First-principles data

| Compound | Space group | Method | Result |
|---|---|---|---|
| CaPt4Zn8 | I4/mmm | r2SCAN meta-GGA | absorption of a small sphere in water (400 to 700 nm) 28 μm²/μm³; absorption of a small sphere in water (700 to 1350 nm) 4.0 μm²/μm³ |
| Zr3CoCu2 | Cmmm | r2SCAN meta-GGA | elastic constant (C44) 55.0 GPa; elastic constant (C55) 52.9 GPa; elastic constant (C66) 32.0 GPa |